MgGeN2 (P3m1), (11-20) surface, 9.6 Å film by PBE+D3 => ionization potential (IP) 4.60 eV
PtS, slab cut parallel to the (101) plane, about 9 Å thick, with Se for the outermost S by SCAN => ionization potential (IP) 5.36 eV
ZnMnBr4 (P2/m, no. 10), freestanding sheet, 2 layers by HSE06 => ionization potential (IP) 7.23 eV
ordered Hf0.5Zr0.5O2 (Pmmn, no. 59), (100)-oriented surface, 7.1 Å film by PBEsol => ionization potential (IP) 5.85 eV
ordered Ge0.5Si0.5O2 (Cmmm, no. 65), (010)-oriented surface, 12.4 Å film by PBE+D3 => ionization potential (IP) 7.78 eV
In2AlSb3 (I-4m2), (100) surface, 9.1 Å film by r2SCAN => ionization potential (IP) 4.86 eV
ordered In0.6Al0.4As0.2Sb0.8 (R3m, no. 160), (11-20)-oriented surface, 4.4 Å film by PBEsol => ionization potential (IP) 5.05 eV
ordered Mg0.5Zn0.5Te (R3m, no. 160), (11-20)-oriented surface, 6.6 Å film by PBEsol => ionization potential (IP) 5.45 eV
beta-LiAsSe2, (010)-oriented surface, 5.4 Å film by r²SCAN+D3(BJ) => ionization potential (IP) 5.49 eV
H5As3O10 (P-1, no. 2), freestanding sheet, 1 layer by r²SCAN+D4 => ionization potential (IP) 8.16 eV
ordered CdS0.5Se0.5 (P3m1, no. 156), (11-20)-oriented surface, 4.2 Å film by PBE => ionization potential (IP) 5.98 eV
AlGa2AsSb2 (P3m1, no. 156), (11-20)-oriented surface, 8.5 Å film by HSE06 => ionization potential (IP) 5.21 eV